Computed values

At the HSE06 hybrid DFT level, KBaHgBi (F-43m) shows a calculated band gap of 1.09 eV.